First-principles data

compound	symmetry	system	theory	remark	result
Ta2B	I4/mcm	r2SCAN structure	r²SCAN+SOC	the lattice has imaginary phonons at 295 K in one or more functionals	areal ballistic conductance for transport normal to the (001) plane 0.756 ×10¹⁵ S/m²; areal ballistic conductance for transport normal to the (100) plane 0.449 ×10¹⁵ S/m²; areal ballistic conductance for transport normal to the (110) plane 0.429 ×10¹⁵ S/m²; areal ballistic conductance for transport normal to the (101) plane 0.685 ×10¹⁵ S/m²; areal ballistic conductance for transport normal to the (111) plane 0.628 ×10¹⁵ S/m²
PtLu₂	Pnma, orthorhombic	r²SCAN meta-GGA geometry, axes labelled c, a, b from longest to shortest	r2SCAN	-	areal ballistic conductance for transport normal to the (111) plane 0.370 ×10¹⁵ S/m²
CoLuGe₂	Cmcm, orthorhombic	r2SCAN-optimized geometry with lattice parameters a < c < b	PBEsol	-	areal ballistic conductance for transport normal to the (111) plane 0.698 ×10¹⁵ S/m²
NaSi₆	Cmcm, orthorhombic	relaxed using the r2SCAN functional, a the shortest axis and c the longest	r2SCAN	-	areal ballistic conductance for transport normal to the (111) plane 0.424 ×10¹⁵ S/m²
nisbite (nickel diantimonide)	-	r²SCAN meta-GGA geometry, axes labelled b, a, c from longest to shortest	LAK	-	areal ballistic conductance for transport normal to the (111) plane 0.491 ×10¹⁵ S/m²
cubic Laves phase Mo₂Hf	-	-	HSE06	not checked against measurements	areal ballistic conductance for transport normal to the (001) plane 0.576 ×10¹⁵ S/m²; areal ballistic conductance for transport normal to the (110) plane 0.582 ×10¹⁵ S/m²; areal ballistic conductance for transport normal to the (111) plane 0.572 ×10¹⁵ S/m²; average Sharvin conductance per unit area over all plane orientations 0.581 ×10¹⁵ S/m²
PtTe	R3̄m, rhombohedral	DFT-r2SCAN optimised crystal structure	r2SCAN	without dispersion, so weakly bound layers or chains may lie too far apart	areal ballistic conductance for transport normal to the (0001) plane 0.496 ×10¹⁵ S/m²; areal ballistic conductance for transport normal to the (101̄0) plane 0.677 ×10¹⁵ S/m²; areal ballistic conductance for transport normal to the (112̄0) plane 0.679 ×10¹⁵ S/m²; areal ballistic conductance for transport normal to the (101̄1) plane 0.674 ×10¹⁵ S/m²
Bi₂Pt₃S₂	I2₁3, cubic	DFT-r2SCAN optimised crystal structure	PBEsol	-	areal ballistic conductance for transport normal to the (001) plane 0.206 ×10¹⁵ S/m²; areal ballistic conductance for transport normal to the (110) plane 0.205 ×10¹⁵ S/m²; areal ballistic conductance for transport normal to the (111) plane 0.209 ×10¹⁵ S/m²
TlS	R-3m	r2SCAN structure	r2SCAN	without dispersion, so weakly bound layers or chains may lie too far apart; its Fermi surface is small, so slight doping could change this greatly; it has a gap, or nearly one, in some functional, so may be no metal	areal ballistic conductance for transport normal to the (0001) plane 0.0363 ×10¹⁵ S/m²; areal ballistic conductance for transport normal to the (101̄0) plane 0.0159 ×10¹⁵ S/m²; areal ballistic conductance for transport normal to the (112̄0) plane 0.0157 ×10¹⁵ S/m²; areal ballistic conductance for transport normal to the (101̄1) plane 0.0166 ×10¹⁵ S/m²
Ca2Hg	Pnma	r2SCAN structure, axes b < a < c	r2SCAN	-	areal ballistic conductance for transport normal to the (111) plane 0.385 ×10¹⁵ S/m²
YCd3	Cmcm	r2SCAN structure, axes c < a < b	PBEsol	-	areal ballistic conductance for transport normal to the (001) plane 0.559 ×10¹⁵ S/m²; areal ballistic conductance for transport normal to the (100) plane 0.415 ×10¹⁵ S/m²; areal ballistic conductance for transport normal to the (010) plane 0.430 ×10¹⁵ S/m²; areal ballistic conductance for transport normal to the (110) plane 0.420 ×10¹⁵ S/m²; areal ballistic conductance for transport normal to the (101) plane 0.528 ×10¹⁵ S/m²; areal ballistic conductance for transport normal to the (011) plane 0.549 ×10¹⁵ S/m²
Rh₃LuC	Pm3̄m, cubic	DFT-r2SCAN optimised crystal structure	LAK	-	areal ballistic conductance for transport normal to the (001) plane 0.0809 ×10¹⁵ S/m²; areal ballistic conductance for transport normal to the (110) plane 0.0713 ×10¹⁵ S/m²; areal ballistic conductance for transport normal to the (111) plane 0.0714 ×10¹⁵ S/m²
CaRh2Si2	I4/mmm	r2SCAN structure	LAK	-	areal ballistic conductance for transport normal to the (001) plane 0.532 ×10¹⁵ S/m²; areal ballistic conductance for transport normal to the (100) plane 0.420 ×10¹⁵ S/m²; areal ballistic conductance for transport normal to the (110) plane 0.413 ×10¹⁵ S/m²; areal ballistic conductance for transport normal to the (101) plane 0.436 ×10¹⁵ S/m²; areal ballistic conductance for transport normal to the (111) plane 0.420 ×10¹⁵ S/m²
dihafnium sulfide (Hf₂S)	P6₃/mmc, hexagonal	DFT-r2SCAN optimised crystal structure	r2SCAN	-	areal ballistic conductance for transport normal to the (0001) plane 0.257 ×10¹⁵ S/m²; areal ballistic conductance for transport normal to the (101̄0) plane 0.302 ×10¹⁵ S/m²; areal ballistic conductance for transport normal to the (112̄0) plane 0.305 ×10¹⁵ S/m²; areal ballistic conductance for transport normal to the (101̄1) plane 0.304 ×10¹⁵ S/m²
Ga₃Lu	Pm3̄m, cubic	-	r²SCAN+SOC	not checked against measurements	areal ballistic conductance for transport normal to the (001) plane 0.818 ×10¹⁵ S/m²; areal ballistic conductance for transport normal to the (110) plane 0.819 ×10¹⁵ S/m²; areal ballistic conductance for transport normal to the (111) plane 0.804 ×10¹⁵ S/m²; average Sharvin conductance per unit area over all plane orientations 0.819 ×10¹⁵ S/m²
K₄P₃	Cmcm, orthorhombic	relaxed using the r2SCAN functional, a the shortest axis and c the longest	r2SCAN	without dispersion, so weakly bound layers or chains may lie too far apart	areal ballistic conductance for transport normal to the (111) plane 0.161 ×10¹⁵ S/m²